Calculations on a neutral W vacancy (site 2 of 2) in WSiC2 [P3m1] (32-atom cell) with PBE+rVV10L yield a N(E) within ~0.4 eV of E_F of 0.302 states/eV per atom.

With HSE06@PBE, we obtain for ordered RuGe₀.₇₅Si₀.₂₅ [R3, #146] a calculated max. energy gap near E_F of 0.448 eV and a calculated occupied-unoccupied gap of 0.448 eV.

Calculations on a (001)-cut slab of CoFe₂O₃ (about 13 Å thick, with Sn for the outermost Fe) with PBE+U yield a work function of 3.69 eV.

With WC, we obtain for neutral H in an interstitial position in PdTeSe [P3m1, #156] (27-atom cell) a N(E) within ~0.4 eV of E_F of 0.425 states/eV per atom.